Calculated properties

rock-salt CsBr, at 2 GPa by DFT (PBE) => static permittivity 5 [experiment: CsBr (Pm-3m) at ambient pressure: static permittivity 6.66 (290 K)]
Al2AsSb (space group Pmn21) by DFT (PBEsol) (remark: doubtful) => static permittivity 13
w-BAs, +2.4% biaxial strain in the (0001) plane by DFT (PBEsol) => static permittivity 10
hexagonal Al₂SeS (space group P6̄m2, hexagonal), -3.6% biaxial strain in the (0001) plane, other dimensions held by PBE+D3(BJ) => static permittivity 9
K3Cl2I (space group P-6m2) by DFT-LDA => static permittivity 5
trigonal YLuO₃ (space group P3m1, trigonal), +1.2% biaxial strain in the (0001) plane by DFT (PBE) => static permittivity 22
tetragonal MgSnN₂ (space group P4̄m2, tetragonal) by DFT (PBE) (remark: doubtful) => static permittivity 11
AlN, +2.4% uniaxial strain along [0001] by DFT (PBEsol) => static permittivity 9 [experiment: unstrained AlN (hexagonal, P63mc): static permittivity 8.5]
tetragonal Al₅P₃As₂ (space group I4̄m2, tetragonal), -1.5% biaxial strain in the (110) plane by DFT (PBEsol) => static permittivity 11
rhombohedral ScInN₂ (space group R3̄m, rhombohedral) by DFT (PBE) => static permittivity 50
tetragonal GeSi₅N₈ (space group I4̄, tetragonal), +4.5% biaxial strain in the (100) plane, other dimensions held by DFT (PBEsol) => static permittivity 10
trigonal InGa₂ScN₄ (space group P3m1, trigonal), +1% uniaxial strain along [0001] by DFT (PBEsol) (remark: doubtful) => static permittivity 12
cubic Ba₂AlTaO₆ (space group Fm3̄m, cubic) by DFT (PBEsol) => static permittivity 23
tetragonal KMgP (space group P4/nmm, tetragonal) by DFT (PBEsol) => static permittivity 11
α-quartz GeO2 (space group P3221), +2.4% biaxial strain in the (0001) plane, other dimensions held by DFT (PBE) => static permittivity 6 [experiment: unstrained GeO2 (phase not stated): static permittivity 7.44 (in the basal plane, 298 K, infrared)]
wurtzite AlSb by DFT (PBE) (remark: doubtful) => static permittivity 13 [experiment: AlSb (zincblende, F-43m): static permittivity 11]